Calculated properties

formula & symmetry & system & functional & remark & surface energy [J/m2] & measured \\
\hline
CsCl-type LiPb & - & (110) facet, 7.4 Å thick film & PBEsol & - & 0.54 & - \\
wurtzite ZnS & P63mc & (10-10) surface, 6.6 Å film & PET-OMAD-S+D3(BJ) (machine-learned potential) & - & 0.72 & - \\
Cu & Fm$\bar{3}$m, no. 225 & (111) facet, 6.3 Å thick film & LDA & - & 1.82 & Cu (Fm-3m): mean surface energy = 1.65 J/m² (solid-vapour) \\
CuO & P4$_2$/mmc, no. 131 & (101) facet, 5.1 Å thick film & SevenNet-0 (machine-learned potential) & - & 0.52 & - \\
ordered TiSi$_{0.5}$Ge$_{1.5}$ & P2/c, no. 13 & (001) facet, 6.5 Å thick film & PET-MAD-S 1.6 (machine-learned potential) & - & 1.58 & - \\
Al$_2$AsBi & R3m, no. 160 & (11$\bar{2}$0) facet, 6.3 Å thick film & revPBE & doubtful: it includes the strain energy of another functional's geometry & 0.36 & - \\
Al$_2$B$_3$GaN$_3$P$_3$ & P31m, no. 157 & (10$\bar{1}$0) facet, 14.3 Å thick film & PBE+D3(BJ) & - & 1.70 & - \\
Nb2VCN2 & I4/mmm & (110) surface, 8.6 Å film & PBEsol & - & 1.42 & - \\
CoFeNi & P2/m, no. 10 & (001) facet, 6.1 Å thick film & vdW-DF & doubtful: it includes the strain energy of another functional's geometry & 2.44 & - \\
Zr4CrN5 & Immm & (010) surface, 6.8 Å film & PET-OMat-S (machine-learned potential) & - & 1.06 & - \\
trirutile MgO$_6$Sb$_2$ & - & (100) facet, 4.7 Å thick film & PET-OMat-S+D3(BJ) (machine-learned potential) & - & 1.50 & - \\
vacancy-ordered double perovskite Cl$_6$PdRb$_2$ & - & (111) facet, 11.4 Å thick film & PET-OMAD-S (machine-learned potential) & - & 0.07 & - \\
BiIn & F$\bar{4}$3m, no. 216 & (110) facet, 12.1 Å thick film & PBE & - & 0.26 & - \\
C$_2$HfTa & R$\bar{3}$m, no. 166 & (11$\bar{2}$0) facet, 9.7 Å thick film & PET-OMAD-S (machine-learned potential) & - & 3.71 & - \\
Heusler Co$_2$FeSi & - & (110) facet, 7.9 Å thick film & PET-OMat-S (machine-learned potential) & - & 1.89 & - \\
CoO$_2$Pd delafossite & - & (10$\bar{1}$0) facet, 5.0 Å thick film & PW91 & doubtful: it includes the strain energy of another functional's geometry & 1.57 & - \\
InP & P63/mmc & (10-10) surface, 10.1 Å film & PBE & - & 0.55 & InP (F-43m): surface energy = 0.86 J/m² ((110) face, fracture surface energy) \\
ordered In$_{0.5}$Al$_{0.5}$P & P3m1, no. 156 & (11$\bar{2}$0) facet, 18.0 Å thick film & PET-OMat-S (machine-learned potential) & - & 0.59 & - \\
cubic GaMo$_4$S$_8$ & - & (001) facet, 4.9 Å thick film & CHGNet 0.3.0 (machine-learned potential) & - & 0.24 & - \\
CaFeMnP$_2$ & I$\bar{4}$m2, no. 119 & (100) facet, 7.6 Å thick film & PBEsol & doubtful & 2.14 & - \\
ordered Ge$_{0.5}$Si$_{0.5}$O$_2$ & P2$_1$, no. 4 & (001) facet, 7.1 Å thick film & PBE & - & 1.45 & - \\
pyrite-type SiP2 & Pa-3 & (001) surface, 5.7 Å film & PET-MAD-S 1.6 (machine-learned potential) & - & 0.50 & - \\
fcc Fe & Fm-3m & (110) surface, 4.9 Å film & EAM (force field) & - & 2.38 & Fe (γ, Fm-3m): mean surface energy = 2.1 J/m² (polycrystal) \\
Al2InGa3Sb6 & Cm & (010) surface, 19.7 Å film & PBEsol & - & 0.60 & - \\